Calculated properties

formula  space group  functional  remark  net moment [μB/atom]
rhombohedral Sc₄Ir₃Hg₂  No. 166  DFT-r2SCAN  -  0.00
trigonal NaYbAlH₂F₄  No. 150  DFT-r2SCAN  -  0.00
tetragonal RhIr  No. 141  DFT-r2SCAN  -  0.00
Y12O12(CN2)4TeSe  P21/m  DFT-r2SCAN  -  0.00
MgBe2Te3  Cmc21  DFT-HSE06  -  0.00
trigonal Pt₅Te₈  No. 164  r2SCAN+rVV10  -  0.00
rhombohedral Ti₃Mo₂  No. 166  DFT-r2SCAN  -  0.00
SrTi4(AsO4)6  R-3  DFT-r2SCAN  -  0.00
orthorhombic CaAu  No. 63  DFT-r2SCAN  -  0.00
monoclinic ZnNi₁₂O₆(OH)₁₀F₄  No. 8  r2SCAN+U  the magnetic order is undecided  0.09
CaPbV2O8  C2  r2SCAN+U  -  0.00
triclinic Na₅Mg₄Au₅Sc₂Sn₄O₂₀  No. 2  DFT-r2SCAN  -  0.00
trigonal ZrTe₂ (zirconium(IV) telluride)  No. 165  r2SCAN+D4  -  0.00
B1 tantalum(IV) carbide  -  DFT-PBEsol  -  0.00
BeIn15As15S  R3m  HSEsol  -  0.00
YHf3N5  Cm  DFT-r2SCAN  -  0.00
rhombohedral ZrAl  No. 166  DFT-r2SCAN  -  0.00
hexagonal Sc₃AlN₂  No. 194  DFT-r2SCAN  -  0.00
trigonal Hf₃Sn₂N₂  No. 164  DFT-r2SCAN  -  0.05
K2MgS2  Ibam  DFT-HSE06  -  0.00
Ba3Ge4  Cmcm  DFT-r2SCAN  -  0.00
Cs2MgAuAs  P63/mmc  DFT-r2SCAN  -  0.00
tetragonal KLiGeAs₂  No. 119  DFT-r2SCAN  -  0.00
hexagonal WMoSe₄  No. 187  r2SCAN+rVV10  -  0.00
Ba12MoSn4P10Cl  P1  r2SCAN+rVV10  -  0.00
cubic LaCoGe  No. 198  DFT-r2SCAN  -  0.00
tetragonal BaCeO₂(O₂)  No. 131  DFT-r2SCAN  -  0.00
orthorhombic ZrSn₂  No. 63  DFT-HSE06  -  0.00
monoclinic Cr₂₂VReO₇₂  No. 8  r2SCAN+rVV10  -  0.00
In2P3N7  P-421m  DFT-r2SCAN  -  0.00
trigonal Cu₂B₂O₃I₂  No. 150  DFT-r2SCAN  -  0.00
rhombohedral Be₄BO₄N  No. 160  DFT-r2SCAN  -  0.00